{"formula": "Y5NiSb2", "sg": "Pnma", "xc": "r2SCAN+rVV10", "Y 4d partial density of states at the Fermi level per eV per Y atom": 0.64, "Ni 3d partial density of states at the Fermi level per eV per Ni atom": 0.24, "Sb 5s partial density of states at the Fermi level per eV per Sb atom": 0.008, "Sb 5p partial density of states at the Fermi level per eV per Sb atom": 0.078}
{"formula": "Mg6PdAu5", "sg": "Immm", "xc": "DFT (r2SCAN)", "intraband plasma frequency [eV]": 7.80, "rms band velocity at the Fermi level [×10⁵ m/s]": 12.2, "bulk resistivity × electron mean free path [×10⁻¹⁶ Ω m²]": 10.2, "min. plasma freq. [eV]": 7.55, "highest plasma frequency ωp in any direction [eV]": 7.93, "ρλ product along the best axis [×10⁻¹⁶ Ω m²]": 9.87}